DFT results

| crystal | space group | system | measured | functional | result |
|---|---|---|---|---|---|
| RbLiCrO$_{4}$ | P6$_{3}$ | lithium-site mercury, 1 out of 6 | - | r²SCAN | calculated largest E$_{g}$ near the Fermi energy 1.991 eV; calculated energy gap between occupied and unoccupied states 0.581 eV |
| RuSe2 | Pa-3 | - | optical gap = 1.0 eV (300 K, direct) | HSE06@PBE | calculated largest E$_{g}$ near the Fermi energy 1.166 eV; calculated energy gap between occupied and unoccupied states 1.166 eV |
| BaYF$_{5}$ | P4/mmm | yttrium-site gadolinium, 1 out of 4 | - | DD-RSH-CAM | calculated largest E$_{g}$ near the Fermi energy 11.91 eV; calculated energy gap between occupied and unoccupied states 11.91 eV; net spin magnetization integrated over the cell 7 Bohr magnetons; max. atomic spin moment m$_{s}$ 6.915 Bohr magnetons |
| MgSc$_{2}$SnN$_{4}$ | Pmm2 | - | - | AM05 | calculated largest E$_{g}$ near the Fermi energy 0.646 eV; calculated energy gap between occupied and unoccupied states 0.646 eV |
| InNH$_{5}$OF$_{4}$ | P$\bar{1}$ | - | - | TASK | calculated largest E$_{g}$ near the Fermi energy 7.386 eV; calculated energy gap between occupied and unoccupied states 7.386 eV |
| Cd$_{5}$S$_{4}$Se | Cm | neutral selenium-on-sulfur antisite (site 2 of 4), 30 atoms per supercell | - | HSE06@PBE | calculated largest E$_{g}$ near the Fermi energy 1.571 eV; calculated energy gap between occupied and unoccupied states 1.571 eV |
| calcium strontium orthosilicate | P2$_{1}$/m | neutral lithium interstitial, 28 atoms per supercell | - | AM05 | calculated largest E$_{g}$ near the Fermi energy 4.501 eV; calculated energy gap between occupied and unoccupied states 0.000 eV |
| Cd$_{3}$HgZn$_{2}$S$_{6}$ | P3m1 | sulfur-site tellurium (site 5 of 6), 1 out of 18 | - | HSE06 | calculated largest E$_{g}$ near the Fermi energy 1.792 eV; calculated energy gap between occupied and unoccupied states 1.792 eV |
| RbCdInCl$_{6}$ | P312 | neutral hydrogen interstitial, 27 atoms per supercell | - | AM05 | calculated largest E$_{g}$ near the Fermi energy 2.401 eV; calculated energy gap between occupied and unoccupied states 0.226 eV |
| GeSe2 | I-42d | Mo substituting for Ge, 1 in 10 | undoped GeSe2 (amorphous): optical gap = 2.25 eV | HSE06 | calculated largest E$_{g}$ near the Fermi energy 1.315 eV; calculated energy gap between occupied and unoccupied states 1.315 eV |
| CsKNiC$_{4}$N$_{4}$ | C2/c | neutral potassium vacancy defect, 44 atoms per supercell | - | HSE03 | calculated largest E$_{g}$ near the Fermi energy 3.805 eV; net spin magnetization integrated over the cell 1 Bohr magnetons; max. atomic spin moment m$_{s}$ 0.474 Bohr magnetons |
| Cs2RbGaF6 | Fm-3m | - | - | TPSSh | calculated largest E$_{g}$ near the Fermi energy 7.863 eV; calculated energy gap between occupied and unoccupied states 7.863 eV |
| RaPo$_{3}$ | P4/mbm | - | - | DD-RSH-CAM | calculated largest E$_{g}$ near the Fermi energy 1.112 eV; calculated energy gap between occupied and unoccupied states 1.112 eV |
| Y$_{2}$ScAlN$_{4}$ | C2/m | yttrium-site zirconium, 1 out of 8 | - | BEEF-vdW | calculated largest E$_{g}$ near the Fermi energy 0.425 eV; calculated energy gap between occupied and unoccupied states 0.000 eV |
| Cd$_{3}$HgSe$_{4}$ | Pm | neutral selenium vacancy defect (site 1 of 4), 32 atoms per supercell | - | r2SCAN+D4 | calculated largest E$_{g}$ near the Fermi energy 1.261 eV; calculated energy gap between occupied and unoccupied states 1.261 eV |
| YTlP2Se6 | P21 | Cl substituting for Se (site 6 of 6), 8.33% Cl | - | AM05 | calculated largest E$_{g}$ near the Fermi energy 1.200 eV; calculated energy gap between occupied and unoccupied states 0.000 eV |